Ni3Sb2As2 [P21/c, no. 14], (010)-oriented surface, 6.4 Å slab by DFT-HSE06 → work function 4.83 eV
B20 cobalt monosilicide [P213, no. 198], Sb_Co, Sb doping level: 25% by DFT-HSE06 → calculated gap between filled and empty levels 0.000 eV
Al5As3Sb2 [Cm, no. 8], Sn_Sb (site 1 of 2), substitution level 1/6 by DFT-r2SCAN → calculated widest gap near the Fermi level 0.838 eV, calculated gap between filled and empty levels 0.000 eV
Ta2W2S7Te [P3m1, no. 156], neutral Te_S (site 3 of 7), 36-site supercell, all Δμ = 0 relative to the elemental phases by SCAN+rVV10 (remark: doubtful: it includes the strain energy of another functional's geometry) → formation energy 1.24 eV
intermetallic IrCo [P-6m2, no. 187], (11-20)-oriented surface, 4.0 Å slab by r2SCAN+rVV10 (remark: doubtful: the cell isn't fully relaxed) → density of states within about 0.2 eV of the Fermi level 1.031 states/eV per atom, spin polarisation near the Fermi level -22.44 %, largest spin moment on one atom 2.264 μB
Mg2GaPN4 [Pmn21, no. 31], Cu_Mg, Cu doping level: 12.5% by optPBE-vdW → net spin moment of the cell 0.999 μB, largest spin moment on one atom 0.408 μB
intermetallic Sc2AgGa2 [C2/m, no. 12], (010)-oriented surface, 4.2 Å slab by r2SCAN+SOC → density of states within about 0.2 eV of the Fermi level 1.011 states/eV per atom
cesium strontium lead selenide (Cs2SrPb2Se4) [C2/m, no. 12], (100)-oriented surface, 8.3 Å slab by BEEF-vdW (remark: doubtful: it includes the strain energy of another functional's geometry) → surface energy 0.15 J/m2
magnesium platinum gallium silicide (Mg4Pt2GaSi) [P-6m2, no. 187], neutral Pt_Ga, 32 atoms/cell by M11-L (remark: doubtful) → density of states within about 0.4 eV of the Fermi level 0.273 states/eV per atom
vanadium carbide (V3C2) [Cmcm, no. 63], (010)-oriented surface, 18.6 Å slab by vdW-DF3-opt1 → work function 4.81 eV
intermetallic Sc2RuSn, thin (110)-oriented layer, film thickness ~9 Å, plane indexed on the ordered lattice, Fe replacing the outermost Ru atoms by DFT-r2SCAN → net magnetic moment 0.21 μB/atom
intermetallic Y3AuZn2Ga3 [P-62m, no. 189] by BEEF-vdW → formation energy -0.56 eV/atom
LiBC4N4 [P-43m], Zn substituting for B, 1 in 4 by DD-r2SCANH (remark: doubtful: the run may have ended in a false, metastable or unconverged electronic or spin state) → calculated widest gap near the Fermi level 8.440 eV, calculated gap between filled and empty levels 0.000 eV
AlBAs2 [R3m], (11-20) surface, 7.3 Å film by DFT-HSE06 → electron affinity 4.19 eV
β-dichromium nitride [P-31m, no. 162], W_Cr, substitution level 1/18 by HISS+SOC → density of states within about 0.4 eV of the Fermi level 0.317 states/eV per atom
barium ruthenium germanide (BaRu2Ge2) [Fddd, no. 70], (100)-oriented surface, 6.3 Å slab by DFT-HSE06 → density of states within about 0.2 eV of the Fermi level 0.306 states/eV per atom